First-principles data

Compound; Symmetry; System; Theory; Shear modulus [GPa]; Tensile modulus [GPa]; expt.
silver niobium oxide (AgNbO₃); R3c, rhombohedral; -; r2SCAN; 35; 97; -
yttrium indium hafnium oxide (YIn₆HfO₁₂); R3̄, rhombohedral; -; r2SCAN; 54; 145; -
MgSi(BO₃)₂; R3̄, rhombohedral; -; r²SCAN+U; 119; 293; -
gold sulfide (AuS); P2₁/c, monoclinic; -; r²SCAN+rVV10; 22; 58; -
Sc₄As₂Se₃; C2/m, monoclinic; NSP calculation; r2SCAN; 46.8; 114; -
BaSr₂Ge₃O₉; P1̄, triclinic; -; r2SCAN; 35; 90; -
Be2Mn2Al3Rh5Se16; P2/m; -; r2SCAN; 39; 103; -
intermetallic Mg₂InGa₄; I4/mmm, tetragonal; -; r2SCAN; 28; 72; -
hafnium tantalum antimonide (HfTa₂Sb); Cmcm, orthorhombic; -; PBEsol; 45; 125; -
intermetallic TiNb₃Zn; I4mm, tetragonal; -; r2SCAN; 30; 85; -
barium lead titanium oxide (Ba₂PbTiO₆); Fm3̄m, cubic; -; r2SCAN; 90; 225; -
Mg2HgTe3; Fdd2; -; r2SCAN; 14; 36; -
MgGeN2; P41212; -; r2SCAN; 76; 197; -
Sc3TiCo4; Im-3m; -; r2SCAN; 73; 180; -
K₄Tl₄Al₆Si₆O₂₄ClF; P23, cubic; -; r2SCAN; 30; 79; -
scandium zirconium nitride (Sc₄ZrN₄); I4/m, tetragonal; -; r2SCAN; 125; 303; -
intermetallic V₂MoTc; Fm3̄m, cubic; -; r2SCAN; 108; 283; -
Ba₄Pd₃Si₁₆As₄; P4̄3n, cubic; -; r2SCAN; 54; 132; -
thallium silver gallium telluride (Tl₄AgGaTe₄); P4̄2m, tetragonal; -; r2SCAN; 3; 9; -
L11 CoPt; -; -; r2SCAN; 108; 282; CoPt (phase not stated): Young's modulus = 196.13 GPa (tempered after quenching, partly ordered)
Mg₁₄GeO₁₃; R3̄m, rhombohedral; -; r2SCAN; 120; 284; -
intermetallic NaPtGa₂Al₄; P4/mmm, tetragonal; -; r2SCAN; 36; 95; -
intermetallic Rb₂KAg₉Au₆; P6/mmm, hexagonal; -; r2SCAN; 27; 72; -
HfTaCo2SnBi; P-4m2; -; r2SCAN; 84; 213; -
K2GeH2; P21/m; -; r2SCAN; 10; 25; -
Ta3W4B2; Cmmm; -; r2SCAN; 166; 420; -
intermetallic W₃Al; Fm3̄m, cubic; -; r2SCAN; 72; 198; -
ScAl₅C₄O; R3m, rhombohedral; -; r²SCAN+rVV10; 121; 294; -
SrAlSn; P3m1; -; LDA; 33; 79; -
yttrium iridium germanide (Y₄Ir₇Ge₆); Im3̄m, cubic; -; r2SCAN; 104; 260; -
intermetallic WPt; Pmma, orthorhombic; -; r²SCAN+rVV10; 165; 426; -
Na2SnGeBr6; R3; -; r²SCAN+rVV10; 4; 10; -